{"formula": "H_i in a-InGaZnO₄", "case": "In–H–Zn bridge in charge state -1, In–H 1.79 Å, H–Zn 1.99 Å, min. H···O separation 2.77 Å", "xc": "r2SCAN meta-GGA", "remark": "a learned potential made the glass; this method's wavenumbers just missed their lab check", "highest harmonic vibrational frequency of H [cm⁻¹]": 1507, "Bader charge on H [e]": -0.40}